Calculated properties

Crystal, Case, Functional, Remark, Result
(101) surface of α-cristobalite SiO2 with 4.9 Q³ silanols/nm², "band of the Hf-O stretch of OH bonded to Hf (one mode per cell) at the reacting site after the step Hf-O-H* + SiH3(NiPr2) → Hf-O-SiH3* + HNiPr2 (earlier: HfCl4 binds at O-H and loses Cl as HCl, then H2O replaces the grafted group's Cl with OH, releasing HCl (three times)), 1.6 nm² per periodic cell", r²SCAN+rVV10, "such values missed their lab check in r2SCAN+rVV10; the product may have lower forms; less sure, as it couples to atoms that were held", harmonic normal-mode frequency 555 cm^-1; harmonic wavenumber ν̃ of the deuterated analogue (D instead of H) 536 cm^-1
Si, "substitutional N dopant (N(Si)), charge 0, C3v symmetry, local vibrational mode: the only one, 2-fold degenerate", HSE06 at r²SCAN's lattice, -, "ω_harm (64-site cell, 1 k-point) 673 cm^-1"
β-Si3N4, "interstitial O atom adjacent to an interstitial O atom (O(i)–O(i)), charge 0, C1 symmetry, local vibrational mode: the highest of 2 found about its light atoms, mainly a stretch of N-N", r2SCAN, further local modes may be missing, mode frequency (harmonic) 1596 cm^-1; ν̃_harm (¹⁴N → ¹⁵N at the defect's N) 1567 cm^-1; ω_harm (¹⁴N → ¹⁵N at an N 1.24 Å from the defect N) 1572 cm^-1